Ru3GaGe2 (P6/mmm) (P6/mmm order with 60% unlike pairs) was studied in r2SCAN, where its DOS near EF (about ±0.4 eV) equals 0.962 states/eV per atom. Within TM, Ca₄RuO₆ (R-3c, #167) (uniaxial [0001] strain of -2.4%) is found to have a DOS near EF (about ±0.4 eV) of 0.172 states/eV per atom, a near-EF spin polarization of -90.99 % and a maximum atom-resolved spin moment of 1.406 Bohr magnetons. Fe₂Pt₃Ni₇ (C2/m, #12) was studied in optB86b-vdW, where its DOS near EF (about ±0.4 eV) equals 1.148 states/eV per atom, its near-EF spin polarization equals -45.74 % and its maximum atom-resolved spin moment equals 2.933 Bohr magnetons. Sc₄CSeS₂ (F222, #22) was studied in HSE06, where its DOS near EF (about ±0.4 eV) equals 0.306 states/eV per atom. Within AM05, La₂PtAuGa₄Al₈ (I4/mmm, #139) is found to have a DOS near EF (about ±0.4 eV) of 0.244 states/eV per atom. Within PBEsol+SOC, FeGa2Al6 (P-62m) (spins parallel) is found to have a DOS near EF (about ±0.4 eV) of 0.343 states/eV per atom, a maximum atom-resolved spin moment of 0.407 Bohr magnetons and a max. abs. orbital moment on a single atom of 0.003 Bohr magnetons. CrNi₂Al (Pm-3m, #221) was studied in r2SCAN (remark: not the ground state), where its DOS near EF (about ±0.4 eV) equals 0.698 states/eV per atom, its near-EF spin polarization equals 9.93 %, its maximum atom-resolved spin moment equals 3.319 Bohr magnetons and its total energy with respect to the Fm-3m-ordered phase equals 47.76 meV per atom. V₈CrW₃ (C2/m, #12) was studied in OFR2, where its DOS near EF (about ±0.4 eV) equals 1.176 states/eV per atom. Ba2SrScTi2O9 (P-3m1) was studied in r2SCAN, where its DOS near EF (about ±0.4 eV) equals 0.501 states/eV per atom. Within PBEsol, Ti₃GeN₂ (P6₃/mmc, #194) (-2.25% biaxial strain parallel to (11-20), zero out-of-plane strain) is found to have a DOS near EF (about ±0.4 eV) of 0.420 states/eV per atom, a strain energy Es of 19.91 meV per atom and an average in-plane normal stress (+ tensile, − compressive) of -12.98 GPa. Within LDA, Ba₃MnSb₂O₆ (P-3m1, #164) (P = 3 GPa) is found to have a DOS near EF (about ±0.4 eV) of 0.202 states/eV per atom, a near-EF spin polarization of 13.31 % and a maximum atom-resolved spin moment of 4.146 Bohr magnetons. LaRuMnSi₂ (F222, #22) was studied in HSE06, where its DOS near EF (about ±0.4 eV) equals 0.361 states/eV per atom, its near-EF spin polarization equals 9.74 % and its maximum atom-resolved spin moment equals 3.953 Bohr magnetons. Mg2Hf2SbAs (Cmcm) was studied in optB88-vdW, where its DOS near EF (about ±0.4 eV) equals 0.427 states/eV per atom. Within HSE06, Ti4MoGeSi2 (Cmmm) is found to have a DOS near EF (about ±0.4 eV) of 0.539 states/eV per atom. WSn₂S₄Se₂ (P-1, #2) (chemically ordered, P-1) was studied in r²SCAN+rVV10, where its DOS near EF (about ±0.4 eV) equals 0.176 states/eV per atom and its total energy with respect to the C2/m-ordered phase equals -70.33 meV per atom. Within HISS, Zr₃Co₃Zn₂Hg (Amm2, #38) (-4.5% equibiaxial strain in (001)) is found to have a DOS near EF (about ±0.4 eV) of 0.316 states/eV per atom, a near-EF spin polarization of 9.38 % and a maximum atom-resolved spin moment of 1.794 Bohr magnetons. Cu₄SiGeTe₆ (Cm, #8) (-2.4% biaxial strain parallel to (100), zero out-of-plane strain) was studied in HSE06, where its DOS near EF (about ±0.4 eV) equals 0.086 states/eV per atom, its strain energy Es equals 13.14 meV per atom and its average in-plane normal stress (+ tensile, − compressive) equals -3.484 GPa. YSn₃N₄ (P6₃/mmc, #194) was studied in r2SCAN, where its DOS near EF (about ±0.4 eV) equals 0.083 states/eV per atom. BaSr₃Sc₂O₆ (C2, #5) was studied in PBEsol, where its DOS near EF (about ±0.4 eV) equals 0.273 states/eV per atom. Within WC, LiAu₂F₄ (Fd-3m, #227) is found to have a DOS near EF (about ±0.4 eV) of 1.359 states/eV per atom. Within r2SCAN, Ir₃RuO₈ (Immm, #71) (uniaxial [100] strain of +1%) is found to have a DOS near EF (about ±0.4 eV) of 0.458 states/eV per atom, a strain energy Es of 1.707 meV per atom and a uniaxial stress σ (positive in tension) of 5.180 GPa. NbMo₃Se₇Te (P3m1, #156) (+2% equibiaxial strain in (0001)) was studied in r²SCAN+D3(BJ) (remark: doubtful: the average over energy may be far from the value at the Fermi level itself, and can even change the other way), where its DOS near EF (about ±0.4 eV) equals 0.239 states/eV per atom. Ga₅Sb₃N₇As (P3m1, #156) was studied in rVV10, where its DOS near EF (about ±0.4 eV) equals 0.306 states/eV per atom. Within optB88-vdW, Pd₃Sb₂S₈ (P-3m1, #164) (in the unit cell of Pd₃V₂S₈) is found to have a DOS near EF (about ±0.4 eV) of 0.240 states/eV per atom. ZrTi₃Se₁₂ (Cm, #8) (uniaxial [100] strain of +0.5%) was studied in rev-vdW-DF2, where its DOS near EF (about ±0.4 eV) equals 0.235 states/eV per atom, its strain energy Es equals 0.155 meV per atom and its uniaxial stress σ (positive in tension) equals 0.506 GPa. WTiV2O8 (Cm) was studied in TM, where its DOS near EF (about ±0.4 eV) equals 0.303 states/eV per atom, its near-EF spin polarization equals 54.94 % and its maximum atom-resolved spin moment equals 1.801 Bohr magnetons. U₂CoS₅ (C2/c, #15) (+1.5% equibiaxial strain in (001)) was studied in PBEsol+SOC, where its DOS near EF (about ±0.4 eV) equals 1.419 states/eV per atom, its maximum atom-resolved spin moment equals 1.233 Bohr magnetons and its max. abs. orbital moment on a single atom equals 1.388 Bohr magnetons. Within r2SCAN, MnGa₂Al₆ (P-62m, #189) (ordering with P-62m symmetry, 0% of pairs unlike) is found to have a DOS near EF (about ±0.4 eV) of 0.340 states/eV per atom. Within PBEsol, Ba₃Mg₆Pt₃Ag₂Au (Fmm2, #42) (-1.5% equibiaxial strain in (010)) (remark: doubtful: the average over energy may be far from the value at the Fermi level itself, and can even change the other way) is found to have a DOS near EF (about ±0.4 eV) of 0.434 states/eV per atom. CaNi₄O₈ (R-3m, #166) was studied in LDA, where its DOS near EF (about ±0.4 eV) equals 0.604 states/eV per atom, its near-EF spin polarization equals 27.30 % and its maximum atom-resolved spin moment equals 1.228 Bohr magnetons. FeIr₆Al (P4/mmm, #123) (120° spin spiral) was studied in vdW-DF-cx, where its DOS near EF (about ±0.4 eV) equals 0.959 states/eV per atom and its maximum atom-resolved spin moment equals 2.215 Bohr magnetons. Cd4LaZn (Pmma) was studied in PBEsol, where its DOS near EF (about ±0.4 eV) equals 0.399 states/eV per atom.